Simulation summary

crystal  space group  theory  remark  average distance from the Al site to its first coordination shell [angstrom]
Al2NP  Cm, monoclinic  r2SCAN meta-GGA  doubtful: the result may have an error that comes from the set-up or the analysis  2.015
TiMo3Al8  Pm, monoclinic  r2SCAN meta-GGA  -  2.751
SrMgAl4  P6/mmm, hexagonal  r2SCAN meta-GGA  doubtful: two programs disagree under PBEsol  2.791
Ba2AlSnP  P21/m  r2SCAN meta-GGA  -  2.282
InAl2NSb2  Cm, monoclinic  r2SCAN meta-GGA  -  1.818
Ca3MgAl16  Pm, monoclinic  DFT (PBEsol)  -  2.745
La2PdPtAl2N2  P2_1/m, monoclinic  r2SCAN meta-GGA  -  1.862
Al4NP2Sb  Pm, monoclinic  r2SCAN meta-GGA  -  2.203
Ag2CuAl9  C2/m  DFT (PBEsol)  -  2.814
Al4S2Se3Te  Pm, monoclinic  rev-vdW-DF2  -  2.497
Al6NPAs4  Pm, monoclinic  r2SCAN meta-GGA  -  2.330